DFT results

Calculations on a neutral missing yttrium atom (V(Y)) in YSc2S3 [P-3m1, #164] (24-atom cell, chemical potentials of the pure elements) with GGA-PBEsol (remark: doubtful) yield a defect formation energy of 1.4 eV.
With r²SCAN, we obtain for neutral antisite germanium on the niobium sublattice (Ge(Nb)) in half-Heusler NbIrGe [F-43m, #216] (24-atom cell, chemical potentials of the pure elements) a defect formation energy of 2.4 eV.
Calculations on a neutral missing tin atom (V(Sn)) in Zr4GaSnN2 [P-6m2, #187] (32-atom cell, chemical potentials of the pure elements) with AM05 (remark: doubtful: it includes the strain energy of another functional's geometry) yield a defect formation energy of 2.6 eV.
Calculations on a neutral missing oxygen atom (V(O)) in SrPtWO6 [P312, #149] (27-atom cell, chemical potentials of the pure elements) with r²SCAN yield a defect formation energy of 2.4 eV.
With GGA-PBEsol, we obtain for a neutral H interstitial in W2SeTe3 [P-3m1] (48-atom cell, from the pure elements) (remark: doubtful: it includes the strain energy of another functional's geometry) a defect formation energy of 0.3 eV.
Calculations on neutral interstitial hydrogen (H(i)) in Na2CaSnBr6 [R3, #146] (30-atom cell, chemical potentials of the pure elements) with r²SCAN yield a defect formation energy of 1.9 eV.
Calculations on a neutral missing phosphorus atom (V(P)) (site 1 of 3) in Nb8As3P5 [Cmm2, #35] (32-atom cell, chemical potentials of the pure elements) with PET-MAD-S 1.6 (machine-learned potential) yield a defect formation energy of 4.1 eV.
Calculations on a neutral missing platinum atom (V(Pt)) (site 4 of 4) in Pt4NiCuAl9 [P1, #1] (45-atom cell, chemical potentials of the pure elements) with PET-OMat-S (machine-learned potential) yield a defect formation energy of 3.6 eV.
Calculations on neutral antisite gold on the indium sublattice (Au(In)) in Au5Ag4In2 [Pbam, #55] (44-atom cell, chemical potentials of the pure elements) with r²SCAN yield a defect formation energy of 0.3 eV.
Calculations on a neutral Si-on-Ag antisite in BaMg2AgSi [I4mm] (25-atom cell, from the pure elements) with r2SCAN+SOC (remark: doubtful: it includes the strain energy of another functional's geometry) yield a defect formation energy of -0.4 eV.
Calculations on a neutral missing indium atom (V(In)) (site 1 of 4) in In5Al3N8 [Pm, #6] (32-atom cell, chemical potentials of the pure elements) with GGA-PBEsol yield a defect formation energy of 6.2 eV.
With optB88-vdW, we obtain for a neutral O interstitial in La3Ru2Zn9 [C2/m] (28-atom cell, from the pure elements) (remark: doubtful: it includes the strain energy of another functional's geometry) a defect formation energy of -3.9 eV.
Calculations on a neutral missing hafnium atom (V(Hf)) in Hf2NbAl [P4/mmm, #123] (32-atom cell, chemical potentials of the pure elements) with PET-MAD-S 1.6 (machine-learned potential) yield a defect formation energy of 3.0 eV.
With rev-vdW-DF2, we obtain for a neutral missing iridium atom (V(Ir)) in SrRu2IrGa4 [R-3m, #166] (32-atom cell, chemical potentials of the pure elements) (remark: doubtful: it includes the strain energy of another functional's geometry) a defect formation energy of 0.6 eV.
With r²SCAN, we obtain for a neutral missing gallium atom (V(Ga)) (next to 1 In, 1 Se and 2 Te) in a sheet of In2Ga2Se3Te (32-atom cell, chemical potentials of the pure elements) a defect formation energy of 2.4 eV.
With r²SCAN, we obtain for a neutral missing chromium atom (Va(Cr)) (next to 8 Cr) in VCr5 [Cmmm, #65] (supercell of 24 atoms, under vanadium-rich conditions) a defect formation energy of 3.7 eV.
With r²SCAN, we obtain for neutral antisite silver on the magnesium sublattice (Ag(Mg)) in MgZrAuAg [F-43m, #216] (32-atom cell, chemical potentials of the pure elements) a defect formation energy of 0.7 eV.
With PET-OMat-S (machine-learned potential), we obtain for a neutral missing aluminum atom (V(Al)) in Y6Al2N [Fm-3m, #225] (36-atom cell, chemical potentials of the pure elements) a defect formation energy of 2.7 eV.
With HSE, we obtain for a neutral native magnesium interstitial (Mg(i)) in Mg2Ag5Cu [Pbam, #55] (32-atom cell, chemical potentials of the pure elements) (remark: doubtful: it includes the strain energy of another functional's geometry) a defect formation energy of 2.1 eV.
With MACE-MPA-0 (machine-learned potential), we obtain for neutral antisite lithium on the aluminum sublattice (Li(Al)) in LiZn2AlO4 [I-42m, #121] (40-atom cell, chemical potentials of the pure elements) a defect formation energy of 5.9 eV.
Calculations on a neutral missing arsenic atom (V(As)) (site 3 of 7) in InAl7As7Sb [Cm, #8] (48-atom cell, chemical potentials of the pure elements) with r²SCAN (remark: doubtful) yield a defect formation energy of 4.6 eV.
Calculations on neutral interstitial hydrogen (H(i)) in CaCu6O8 [Fm-3m, #225] (30-atom cell, chemical potentials of the pure elements) with r2SCAN+D4 yield a defect formation energy of -0.8 eV.
Calculations on neutral antisite cobalt on the nickel sublattice (Co(Ni)) (13-fold site) in Ti3Co4Ni2Al3 [P4mm, #99] (48-atom cell, chemical potentials of the pure elements) with SevenNet-0 (machine-learned potential) yield a defect formation energy of 0.0 eV.
With GGA-PBEsol, we obtain for a neutral missing gold atom (V(Au)) in AuAlS2 [R-3m, #166] (64-atom cell, chemical potentials of the pure elements) a defect formation energy of 1.0 eV.